Computed values

compound  system  method  remark  result
amorphous indium gallium zinc oxide with an atomic ratio of In:Ga:Zn = 4:1:1  O atom (bonded to 3 In and 1 Zn; 3.51 Å from the defect) at interstitial H (charge +1; as a hydroxyl; nearest metals Zn at 2.2 Å, Zn at 2.3 Å, In at 2.7 Å, In at 2.7 Å and In at 2.8 Å)  r2SCAN meta-GGA  such values missed their lab check; a learned potential made the glass; includes a lasting rearrangement of the glass  C_Q(¹⁷O) 2.60 MHz; electric-field-gradient (EFG) asymmetry η 0.71
amorphous indium gallium zinc oxide with an atomic ratio of In:Ga:Zn = 10:1:1  O atom (bonded to 3 In and 1 Zn at 2.01 to 2.36 Å), defect-free, quenched sample 1  r2SCAN meta-GGA  such values missed their lab check; a learned potential made the glass  C_Q(¹⁷O) -2.70 MHz; electric-field-gradient (EFG) asymmetry η 0.41
low-density a-InGaZnO$_4$ (ρ = 4.75 g/cm³)  O atom (bonded to 1 In, 1 Ga and 1 Zn; 2.72 Å from the defect) at an O vacancy (charge 0; the missing O was bonded to 2 In, 1 Ga and 1 Zn; nearest metals Zn at 1.8 Å, Ga at 1.9 Å, In at 2.6 Å, In at 2.6 Å and Ga at 3.3 Å)  r2SCAN meta-GGA  such values missed their lab check; a learned potential made the glass; the sign means little, as η is near 1  C_Q(¹⁷O) 3.99 MHz; electric-field-gradient (EFG) asymmetry η 0.98
amorphous indium gallium oxide with an atomic In:Ga ratio of 3:1  O atom (bonded to 2 In and 1 Ga; 3.90 Å from the defect) at interstitial H (charge -1; as a hydroxyl; nearest metals In at 2.6 Å, In at 2.7 Å, In at 2.8 Å, In at 2.9 Å and In at 3.1 Å)  HSE06 on r2SCAN geometries  such values missed their lab check; a learned potential made the glass; it may ionize in a larger cell; metals trap two of the electrons, and in HSE06 such forms are almost never as stable as charge +1  C_Q(¹⁷O) 5.72 MHz
amorphous indium gallium zinc oxide with an atomic ratio of In:Ga:Zn = 1:3:2  O atom (bonded to 3 Ga; 3.54 Å from the defect) at interstitial H (charge +1; as a hydroxyl; nearest metals Ga at 2.4 Å, Zn at 2.5 Å, Ga at 2.9 Å, In at 3.0 Å and In at 3.0 Å)  LAK on r2SCAN geometries  such values missed their lab check; a learned potential made the glass  C_Q(¹⁷O) 5.06 MHz
amorphous indium gallium zinc oxide with an atomic ratio of In:Ga:Zn = 4:2:3  O atom (bonded to 2 In, 1 Ga and 1 Zn; 3.57 Å from the defect) at interstitial H (charge -1; as a hydroxyl; nearest metals In at 2.4 Å, In at 2.5 Å, Ga at 2.9 Å, Ga at 2.9 Å and In at 3.1 Å)  LAK on r2SCAN geometries  such values missed their lab check; a learned potential made the glass; it may ionize in a larger cell; metals trap two of the electrons, and in HSE06 such forms are almost never as stable as charge +1; includes a lasting rearrangement of the glass  C_Q(¹⁷O) 3.15 MHz
amorphous indium gallium zinc oxide with an atomic ratio of In:Ga:Zn = 1:2:1  O atom (bonded to 1 In and 2 Ga; 4.00 Å from the defect) at an O vacancy holding one H (charge +1; as H on metal; the missing O was bonded to 2 In and 1 Ga; nearest metals In at 2.0 Å, In at 2.1 Å, Ga at 3.0 Å, In at 3.3 Å and Zn at 3.3 Å)  LAK on r2SCAN geometries  such values missed their lab check; a learned potential made the glass  C_Q(¹⁷O) 5.54 MHz
amorphous indium gallium zinc oxide with an atomic ratio of In:Ga:Zn = 1:1:2  O atom (bonded to 1 In and 3 Zn at 1.95 to 2.11 Å), defect-free, quenched sample 4  HSE06 on r2SCAN geometries  such values missed their lab check; a learned potential made the glass  C_Q(¹⁷O) -2.84 MHz
amorphous In-Ga-Zn oxide (In:Ga:Zn = 2:1:1)  O atom (bonded to 2 Ga and 2 Zn at 1.88 to 2.23 Å), defect-free, quenched sample 1  HSE06 on r2SCAN geometries  such values missed their lab check; a learned potential made the glass  C_Q(¹⁷O) 1.83 MHz
amorphous In-Ga oxide (In:Ga = 1:5)  O atom (bonded to 3 Ga; 3.36 Å from the defect) at an O vacancy (charge 0; the missing O was bonded to 3 Ga; nearest metals Ga at 1.4 Å, Ga at 1.5 Å, Ga at 2.3 Å, Ga at 2.7 Å and Ga at 3.4 Å)  r2SCAN meta-GGA  such values missed their lab check; a learned potential made the glass; includes a lasting rearrangement of the glass; the sign means little, as η is near 1  C_Q(¹⁷O) 5.29 MHz; electric-field-gradient (EFG) asymmetry η 0.95
amorphous In-Ga-Zn oxide (In:Ga:Zn = 2:2:1)  O atom (bonded to 3 In and 1 Ga; 3.06 Å from the defect) at interstitial H (charge -1; as a hydroxyl; nearest metals Ga at 2.4 Å, In at 2.4 Å, Zn at 2.5 Å, Zn at 2.7 Å and In at 3.1 Å)  HSE06 on r2SCAN geometries  such values missed their lab check; a learned potential made the glass; metals trap two of the electrons, and in HSE06 such forms are almost never as stable as charge +1; includes a lasting rearrangement of the glass  C_Q(¹⁷O) 1.22 MHz
amorphous Ga-Zn oxide (Ga:Zn = 5:1)  O atom (bonded to 3 Ga; 2.89 Å from the defect) at an O vacancy holding two H (charge +2; as one H on metal and a hydroxyl; the missing O was bonded to 3 Ga; nearest metals Ga at 1.8 Å, Ga at 1.9 Å, Ga at 2.2 Å, Ga at 3.4 Å and Ga at 3.7 Å)  HSE06 on r2SCAN geometries  such values missed their lab check; a learned potential made the glass  C_Q(¹⁷O) 4.60 MHz
amorphous indium gallium zinc oxide with an atomic ratio of In:Ga:Zn = 3:1:2  O atom (bonded to 2 In, 1 Ga and 1 Zn at 1.88 to 2.25 Å), defect-free, quenched sample 7  HSE06 on r2SCAN geometries  such values missed their lab check; a learned potential made the glass  C_Q(¹⁷O) 1.71 MHz
amorphous Ga2O3  O atom (bonded to 3 Ga; 3.91 Å from the defect) at an O vacancy (charge 0; the missing O was bonded to 4 Ga; nearest metals Ga at 1.5 Å, Ga at 1.8 Å, Ga at 2.3 Å, Ga at 2.3 Å and Ga at 3.4 Å)  LAK on r2SCAN geometries  such values missed their lab check; a learned potential made the glass  C_Q(¹⁷O) 5.65 MHz
amorphous indium gallium zinc oxide with an atomic ratio of In:Ga:Zn = 2:1:2  O atom (bonded to 1 Ga and 3 Zn at 1.86 to 2.15 Å), defect-free, quenched sample 4  r2SCAN with semicore states  such values missed their lab check; a learned potential made the glass  C_Q(¹⁷O) 3.02 MHz
amorphous gallium zinc oxide with an atomic Ga:Zn ratio of 1:2  O atom (bonded to 3 Zn at 1.87 to 1.91 Å), defect-free, quenched sample 1  r2SCAN with semicore states  such values missed their lab check; a learned potential made the glass  C_Q(¹⁷O) 5.03 MHz
amorphous indium gallium zinc oxide with an atomic ratio of In:Ga:Zn = 5:1:3  O atom (bonded to 1 In, 1 Ga and 2 Zn; to 2 In, 1 Ga and 1 Zn without the defect; 2.44 Å from the defect) at interstitial H (charge -1; as H on metal; nearest metals In at 1.9 Å, In at 2.1 Å, Ga at 2.2 Å, Zn at 3.0 Å and Zn at 3.1 Å)  HSE06 on r2SCAN geometries  such values missed their lab check; a learned potential made the glass; usually not the lowest form at this charge  C_Q(¹⁷O) 3.03 MHz
amorphous In-Zn oxide (In:Zn = 1:3)  O atom (bonded to 2 In and 1 Zn; 3.10 Å from the defect) at an O vacancy (charge +2; the missing O was bonded to 4 Zn; nearest metals Zn at 2.4 Å, Zn at 2.5 Å, Zn at 2.6 Å, Zn at 2.6 Å and Zn at 3.3 Å)  HSE06 on r2SCAN geometries  such values missed their lab check; a learned potential made the glass; includes a lasting rearrangement of the glass  C_Q(¹⁷O) 4.08 MHz
amorphous In-Zn oxide (In:Zn = 1:2)  O atom (bonded to 4 Zn; to 2 In and 3 Zn without the defect; 3.82 Å from the defect) at an O vacancy holding one H (charge +1; as H on metal; the missing O was bonded to 4 In; nearest metals In at 1.9 Å, In at 2.2 Å, In at 2.5 Å, Zn at 2.9 Å and In at 2.9 Å)  LAK on r2SCAN geometries  such values missed their lab check; a learned potential made the glass  C_Q(¹⁷O) 2.08 MHz
amorphous indium gallium zinc oxide with an atomic ratio of In:Ga:Zn = 5:1:6  O atom (bonded to 4 In and 1 Zn; 2.97 Å from the defect) at an O vacancy holding one H (charge +1; as H on metal; the missing O was bonded to 4 In; nearest metals In at 1.9 Å, In at 2.3 Å, In at 2.3 Å, In at 2.4 Å and In at 3.8 Å)  LAK on r2SCAN geometries  such values missed their lab check; a learned potential made the glass  C_Q(¹⁷O) 1.13 MHz
amorphous indium gallium zinc oxide with an atomic ratio of In:Ga:Zn = 3:2:1  O atom (bonded to 1 In and 2 Ga; 2.59 Å from the defect) at an O vacancy holding one H (charge -1; as H on metal; the missing O was bonded to 3 In and 1 Ga; nearest metals Ga at 2.0 Å, In at 2.3 Å, In at 2.3 Å, In at 2.8 Å and Zn at 3.5 Å)  LAK on r2SCAN geometries  such values missed their lab check; a learned potential made the glass; it may ionize in a larger cell; metals trap two of the electrons, and in HSE06 such forms are almost never as stable as charge +1; includes a lasting rearrangement of the glass; the sign means little, as η is near 1  C_Q(¹⁷O) -4.29 MHz